Computed values

Compound & Case & Method & Remark & Result \\
\hline
reaction Ru(PhEt)* → Ru* + PhEt* on Ru(0001) & PhEt: ethylbenzene & rev-vdW-DF2 & DFT didn't follow the whole path & dTS(Ru-C), breaking bond 2.61 Å; ν_imag of the transition state (magnitude, slab frozen) 57 cm-1; net QTAIM charge on the adsorbate in the transition state -0.47 e; change in forward activation energy on including zero-point energy -0.08 eV \\
Y-substituted rutile TiO2 (24-f.u. supercell, 2 Y_Ti, 1 oxygen vacancy) & lowest-energy configuration found, zero stress, space group P1 & r²SCAN+rVV10 & not checked against measurements; the rutile cell can't hold a distortion that may lower it & effective co-ordination number of yttrium 6; maximum atomic displacement of Y relative to its ideal position 0.15 Å; maximum atomic displacement of O relative to its ideal position 0.40 Å \\